formula & symmetry & theory & N(E) within ~0.4 eV of E_F [states/eV per atom] \\
\hline
cubic Zn₂Ti₃N & P4₁32 & DFT-LDA & 0.923 \\